Computed values

According to r²SCAN, Ti₂CrMoAl₁₂ intermetallic (P4/mmm) (+0.75% uniaxial strain along [100]) has a density of states within about 0.4 eV of the Fermi level of 0.313 states/eV per atom, a spin polarisation near the Fermi level of -12.62 % and a largest spin moment on one atom of 2.697 μB.
At the vdW-DF-cx level, CoAgGa intermetallic (P3m1) (spins ferromagnetic) shows a density of states within about 0.4 eV of the Fermi level of 0.842 states/eV per atom, a spin polarisation near the Fermi level of -47.87 % and a largest spin moment on one atom of 1.100 μB.
When unstrained MnS2 (pyrite, Pa-3) is measured, the ordered moment is 5 μB (for Mn). At the GGA-PBEsol level, manganese disulphide (Fd3̄m) (+1.5% uniaxial strain along [111]) shows a density of states within about 0.4 eV of the Fermi level of 0.388 states/eV per atom, a spin polarisation near the Fermi level of -10.32 %, a largest spin moment on one atom of 2.667 μB, an energy relative to the unstrained cell of 0.570 meV/atom and a uniaxial stress, positive in tension of 0.806 GPa.
According to GGA-PBEsol, tin silicide (Sn₇Si₅) (P3m1) has a density of states within about 0.4 eV of the Fermi level of 0.194 states/eV per atom.
At the PBE+D3(BJ) level, zirconium tungsten molybdenum sulfide (Zr₂WMoS₈) (Pm) (+2% biaxial strain in the (001) plane) shows a density of states within about 0.4 eV of the Fermi level of 0.569 states/eV per atom, an energy relative to the unstrained cell of 9.564 meV/atom and a mean in-plane stress, positive in tension of 4.047 GPa.
At the GGA-PBEsol level, CN₃Ti₈ (C222) (+3% biaxial strain in the (001) plane) shows a density of states within about 0.4 eV of the Fermi level of 0.520 states/eV per atom, an energy relative to the unstrained cell of 19.86 meV/atom and a mean in-plane stress, positive in tension of 8.363 GPa.
At the RPBE level, nickel monosilicide (Pnma) (on the lattice of TiSi) shows a density of states within about 0.4 eV of the Fermi level of 0.610 states/eV per atom.
According to GGA-PBEsol, barium strontium ruthenium oxide (BaSr₂Ru₃O₉) (P4/mmm) (-0.5% biaxial strain in the (100) plane) (remark: doubtful) has a density of states within about 0.4 eV of the Fermi level of 0.590 states/eV per atom, a largest spin moment on one atom of 1.208 μB and an energy relative to the unstrained cell of 1.208 meV/atom.